hexagonal strontium copper sulfide (SrCu3S3) (space group P6_3/m, hexagonal) / r2SCAN / σ_abs/V for a small spherical nanoparticle in water at λ = 400–700 nm 3.0 μm²/μm³ / σ_abs/V for a small spherical nanoparticle in water at λ = 700–1350 nm 18 μm²/μm³
tetragonal intermetallic Nb4MnPt5 (space group P4/mmm, tetragonal) / r2SCAN / calculated band gap in the presence of spin-orbit coupling 0.00 eV
orthorhombic intermetallic Sr2IrPtSn4 (space group Amm2, orthorhombic) / r2SCAN / σ_abs/V for a small spherical nanoparticle in water at λ = 400–700 nm 18 μm²/μm³ / σ_abs/V for a small spherical nanoparticle in water at λ = 700–1350 nm 8.6 μm²/μm³
MoF3 (space group R-3c) / r2SCAN+U / electron effective mass in the ab plane 1.4 m_e / electron effective mass along the c axis 1.2 m_e